DFT results

Sc3CoC4 in Immm by r2SCAN+rVV10 → density ρ 4.57 g cm⁻³, energy relative to competing phases -57 meV atom⁻¹, cohesion energy 6.62 eV/atom, DOS at the Fermi level 0.26 per eV per atom
NbAg3Te4 in P-43m by r2SCAN+rVV10 with the gap of HSE06, with independent particles → thin-film extinction coefficient (k) at λ = 365 nm 1.20, film RI at 365 nm 2.53
Nb4TiBa3O15 in Pc, (1 0 0) slab by r²SCAN → surface energy 0.78 J/m2
Pd4Y in P4/m by r²SCAN → formation enthalpy -0.70 eV/atom
spessartine (Al2Mn3Si3O12) by r2SCAN+U (remark: the magnetic order is undecided) → site magnetic moment (max.) 4.36 Bohr magnetons, magnetization 0.00 T, lowest energy among non-FM spin configurations, referenced to FM -3 meV per magnetic atom
Sn3Pd5Ba in Cmcm by r²SCAN → density ρ 8.73 g cm⁻³, energy relative to competing phases 1 meV atom⁻¹, cohesion energy 4.23 eV/atom, DOS at the Fermi level 0.40 per eV per atom
SnAg2Tl2Te4 in P2/c by HSE06 → calculated minimum direct band gap 0.21 eV
Ga4SrO7 in C2/c, (1 0 0) slab by r²SCAN → surface energy 1.36 J/m2
RhBO3 in R-3c by PBE0 → net magnetic moment μ 0.00 Bohr magnetons per atom
Zn4B6O13 in I-43m by r²SCAN → density ρ 4.26 g cm⁻³, energy relative to competing phases -32 meV atom⁻¹, cohesion energy 5.74 eV/atom
Cu5O2(AsO4)2 in P-1 by r2SCAN+U, quasi-harmonic to first order → orientation-averaged CLTE at 300 K calculated with r²SCAN+U 10.5 ×10⁻⁶ K⁻¹, r²SCAN+U average coefficient of linear thermal expansion between 300 and 1000 K 11.7 ×10⁻⁶ K⁻¹, mode-averaged Gruneisen parameter ⟨γ⟩ at T = 300 K calculated with r²SCAN+U 0.82, αK_T at 300 K from r²SCAN+U 2.20 MPa/K
IrGaSr2O6 in C2/m by r²SCAN → mean atomic volume 11.9 Å^3/atom
SnPd2Ba in Pmmn by r²SCAN → formation enthalpy -0.74 eV/atom
SnGa2Te in I-42d by r²SCAN → lattice thermal conductivity along the a axis at 300 K from the Boltzmann transport equation with r2SCAN 9.18 W/(m K), r2SCAN lattice thermal conductivity κ_L in the b direction at 300 K from the phonon Boltzmann equation 9.18 W/(m K), lattice thermal conductivity along [001] at 300 K obtained by solving the BTE with r2SCAN force constants 8.15 W/(m K), phonon mean-free-path at a normalised accumulated thermal conductivity of 0.5 at 300 K (Peierls–Boltzmann equation, r²SCAN) 154.9 nm, κ_L (avg., isotopically pure, 300 K, r2SCAN-BTE) 9.00 W/(m K), τ_4ph⁻¹/τ_tot⁻¹ for heat-carrying modes (r2SCAN-BTE, T = 300 K) 12.7 %
Ga2GeTe in I-42d by HSE06 → calculated minimum direct band gap 0.96 eV, density ρ 5.27 g cm⁻³, energy relative to competing phases -18 meV atom⁻¹
AlSiP in R3m by HSE06 → mean atomic volume 20.5 Å^3/atom
Si2BP in I-42d, temperature: 300, mass of: B, mass: 28.0 by Boltzmann equation in r2SCAN, with B's mass set to 28 → average lattice thermal conductivity at 300 K (BTE, r2SCAN) with the atomic mass of one element changed 127.29 W/(m K), largest eigenvalue of κ_lat (r2SCAN, phonon BTE, T = 300 K, one element's mass altered) 128.08 W/(m K), lattice thermal conductivity along the least conductive direction at 300 K (BTE, r2SCAN, one element's atomic mass modified) 125.73 W/(m K), lattice thermal conductivity anisotropy κ_max/κ_min at 300 K with one element's mass changed (BTE, r2SCAN) 1.02, direction-averaged κ_L at 300 K without isotope scattering (r2SCAN phonon BTE, modified atomic mass for one element) 146.52 W/(m K), mean relative phonon linewidth at 300 K (BTE, r2SCAN, one element's mass changed) 0.15 %
CdCaSeS in P3m1 by perturbation theory (r2SCAN) → electronic contribution to the dielectric constant as entered in AMSET 5.2
Sr6ScGaB6O18 in R-3 by HSE06 → calculated bandgap 6.73 eV
AlGaP2 in P-4m2 by B3LYP → static relative permittivity 10.4
CrScAsO6 in Cc, temperature: 300, mass of: As, mass: 121.8 by Boltzmann equation in r2SCAN+U, with As's mass set to 121.8 (remark: without scattering by spins) → κ_l,avg (300 K, BTE, r2SCAN+U, mass of one element modified) 9.54 W/(m K), κ_L along the highest-κ_L direction with one element's mass modified (BTE, r²SCAN+U, 300 K) 11.03 W/(m K), smallest principal value of the lattice thermal conductivity tensor at 300 K from the Boltzmann transport equation with r²SCAN+U and a modified mass for one element 7.25 W/(m K), max/min anisotropy of κ_lat at 300 K from the r2SCAN+U phonon BTE with mass substitution on one element 1.52, average isotopically pure lattice thermal conductivity at 300 K (BTE, r2SCAN+U, atomic mass of one element modified) 9.55 W/(m K), a-axis phonon thermal conductivity κ_ph at T = 300 K (Boltzmann transport, r2SCAN with Hubbard U, one element's mass artificially changed) 11.01 W/(m K)
RhCo5 in Cm by PBEsol → compression modulus 240 GPa
SrCa4O5 in C2/m by r²SCAN → mean atomic volume 14.5 Å^3/atom
Ge2Sb2S5 in P-3m1 by r2SCAN+rVV10 → mean atomic volume 22.8 Å^3/atom
Pd4InGe in Pnma by r2SCAN, with independent particles → thin-film extinction coefficient (k) at λ = 248 nm 1.86, film RI at 248 nm 1.75
BiIn2As in P-4m2, (1 1 2) slab by r2SCAN+rVV10 → surface energy 0.48 J/m2
TaTiGaO6 in Pna21, (0 1 3) slab by r²SCAN → surface energy 1.34 J/m2
NbPuO4 in C2/c by HSE06 → calculated bandgap 2.64 eV
Pd2InAl in P4/mmm, (001) surface by r²SCAN → surface energy 1.23 J/m2
matlockite-type gadolinium oxychloride, (0 0 1) slab by r²SCAN → valence band maximum below the vacuum level 7.70 eV
Cd4Se3S in Pmn21 by r²SCAN → compression modulus 53 GPa
Fe2CuLi3O6 in C2/m by r2SCAN+U → formation enthalpy -1.70 eV/atom